{"compound": "ZB indium phosphide", "system": "Vac_P-Vac_In pair, charge -1, spin 1/2, about C3v symmetry, nucleus: P with 4 In at 2.56 Å, 6.33 Å from the atom with the most spin, mean of 3 alike", "method": "HSE06", "remark": "this charge is never the stable one; the isotropic part lacks core polarization", "³¹P HFC Axx (principal value of smallest magnitude) [MHz]": 15.1, "³¹P A-tensor principal component of second-largest magnitude [MHz]": 15.2, "³¹P HFC Azz (principal value of largest magnitude) [MHz]": 21.9}